Calculated properties

(11-20)-oriented YMnC2 surface [P63/mmc, #194], 6.7 Å film by HSE06 -> density of states within about 0.2 eV of the Fermi level 0.106 states/eV per atom, spin polarisation near the Fermi level -82.81 %
LuAlHF5 [I4mm, #107] by PBEsol+D3(BJ) -> mean electron mass 2.90 electron masses
TiIrCo4 [F-43m, #216], Cu at the Co position, 1 in 16 by PBEsol+DMFT -> largest lasting moment of a d shell in the paramagnet 0.685 μB, largest instantaneous moment of a d shell 1.605 μB
Fe3Ge [Pm-3m, #221], Ni at the Ge position, 1 in 8 by r²SCAN+rVV10 -> substitution energy 0.62 eV
ErCu2In [Fm-3m, #225], Ge at the In position, 1 in 8 by PET-OMat-S (machine-learned potential) -> substitution energy 0.04 eV
(1 0 0)-oriented CoCuAl surface [P21/m, #11], 11.5 Å film by r²SCAN+rVV10 -> net moment 0.56 μB per atom
WVS4 [Pmma, #51], 2D form, 2 layers by r2SCAN -> work function 6.01 eV
(10-10)-oriented Cd2HgO3 surface [R-3m, #166], 4.9 Å film by HSE06 -> calculated band gap 0.00 eV
Y2Rh2Zn [Immm, #71], Al at the Zn position, 25% Al by HSE06 -> density of states within about 0.4 eV of the Fermi level 0.380 states/eV per atom
CoO8Cl2, S substituting for Cl in a sheet, 1 in 6 by r2SCAN (remark: doubtful) -> ionization potential 7.72 eV
ordered Sr0.5Ca0.5AgAs [P-3m1, #164], neutral As self-interstitial, 24-atom cell, from the pure elements by LDA (remark: doubtful: it includes the strain energy of another functional's geometry) -> defect formation energy 1.14 eV
SrYBS4 [P21/m], neutral B vacancy, 28-atom cell by PBE0 (remark: doubtful: the moment doesn't fit the electron count, so bands are partly filled on this k-mesh) -> calculated widest gap near the Fermi level 2.515 eV, calculated gap between filled and empty levels 0.000 eV, net spin moment of the cell 0.750 μB, largest spin moment on one atom 0.301 μB
Ta4CoP [P4/mcc, #124] by PBEsol+DMFT -> largest lasting moment of a d shell in the paramagnet 0.097 μB, largest instantaneous moment of a d shell 1.448 μB, mass enhancement of the quasiparticles 1.060
MgZn5SSe5 [Cm], neutral Zn vacancy (site 1 of 5), 36-atom cell by r2SCAN (remark: doubtful: the moment doesn't fit the electron count, so bands are partly filled on this k-mesh) -> net spin moment of the cell 1.063 μB, largest spin moment on one atom 0.160 μB
(1 1 0)-oriented alpha-ZrSi surface [Pnma, #62], 5.0 Å film by HSE03 -> calculated band gap 0.00 eV [experiment: bulk ZrSi (B27, Pnma): band gap = 0 eV (metallic, no gap)]
Rh2CuAl8 [C2/m], Si substituting for Al (13-fold site), 1 in 24 by OFR2 (remark: doubtful: it includes the strain energy of another functional's geometry) -> substitution energy 0.32 eV